Ruddlesden-Popper ZrBa2O4, Rh_Zr, 1 out of 5 / BEEF-vdW / total magnetization of the cell: 1 μB / maximum spin magnetic moment on a single atom: 0.564 μB
VMgO3 (#63), Zn_V, 8.33% Zn-doped / PBEsol+U / total magnetization of the cell: 9 μB / maximum spin magnetic moment on a single atom: 1.049 μB
Mg3BN3 (#123), Be_B, 1 out of 8 / SOGGA (remark: doubtful) / total magnetization of the cell: 0.000 μB / maximum spin magnetic moment on a single atom: 0.000 μB
scheelite-type BaWO4 (I41/a), Ir substituting for W, 1 in 4 / DFT (LDA) / total magnetization of the cell: 1 μB / maximum spin magnetic moment on a single atom: 0.424 μB
SnGa2CdAs4 (#121), Bi_Sn, 1 out of 5 / DFT-PBEsol (remark: doubtful) / total magnetization of the cell: 0.234 μB / maximum spin magnetic moment on a single atom: 0.023 μB
Mg3Ni5O8 (R-3m), Cu substituting for Ni (site 1 of 3), 1 in 10 / DFT (r2SCAN) (remark: not the ground state) / total magnetization of the cell: 17 μB / maximum spin magnetic moment on a single atom: 1.674 μB
Ga2AlP3 (Pm), neutral Ga vacancy (site 4 of 4), 24-atom cell / DFT-PBEsol (remark: doubtful) / total magnetization of the cell: 0.404 μB / maximum spin magnetic moment on a single atom: 0.070 μB
CoZr2S4 (#8), P_S (site 4 of 4), 5% P-doped / HSEsol / total magnetization of the cell: 6.049 μB / maximum spin magnetic moment on a single atom: 1.874 μB
stannite-type SnZnCu2S4, Co_Cu, 1 out of 8 / DFT (LDA) (remark: doubtful: the moment doesn't fit the electron count, so bands are partly filled on this k-mesh) / total magnetization of the cell: 2.134 μB / maximum spin magnetic moment on a single atom: 1.860 μB
C40 CrSi2 (P6222), Cd substituting for Si, 4.17% Cd / DFT-PBEsol / total magnetization of the cell: 0.074 μB / maximum spin magnetic moment on a single atom: 0.025 μB
AgRb5O2Te (#123), Cd_Ag, 1 out of 4 / SOGGA / total magnetization of the cell: 0.924 μB / maximum spin magnetic moment on a single atom: 0.048 μB
KLiCrO4 (I-4), Ta substituting for Cr, 1 in 4 / DFT-PBEsol / total magnetization of the cell: 1 μB
Al2CoTeO8 (#65), Co_Al^×, 24-site supercell / DFT (r2SCAN) (remark: doubtful) / total magnetization of the cell: 2 μB / maximum spin magnetic moment on a single atom: 0.652 μB
PtSn2S3Se3 (#156), Sb_Sn (site 2 of 2), 1 out of 8 / optPBE-vdW (remark: doubtful: the moment doesn't fit the electron count, so bands are partly filled on this k-mesh) / total magnetization of the cell: 0.556 μB / maximum spin magnetic moment on a single atom: 0.066 μB
tetragonal zircon BiVO4 (I41/amd), P substituting for O, 1 in 24 / r2SCAN+D3(BJ)-ATM / total magnetization of the cell: 1 μB / maximum spin magnetic moment on a single atom: 0.425 μB
PdCuGaO4 (Imma), Co substituting for Pd, 1 in 4 / DFT (r2SCAN) / total magnetization of the cell: 1 μB / maximum spin magnetic moment on a single atom: 0.311 μB